With DFT-r2SCAN, we obtain for an In atom (bonded to 6 O; to 5 O without the defect; 3.69 Å from the defect) at interstitial H (charge -1; as a hydroxyl; nearest metals Ga at 2.5 Å, In at 2.6 Å, In at 2.8 Å, In at 2.8 Å and In at 3.1 Å) in amorphous InGaZnO4 of low density (5.24 g/cm³) (remark: not checked against measurements; a learned potential made the glass; metals trap two of the electrons, and in HSE06 such forms are almost never as stable as charge +1; without the cell's charged background, about 0.2 eV higher per unit of positive charge; with the core hole its sign may differ) an initial-state indium 1s core-electron binding energy minus its mean value in the film without defects of 0.28 eV and an initial-state ΔBE(In 1s) vs. the same atom without the defect of 0.09 eV.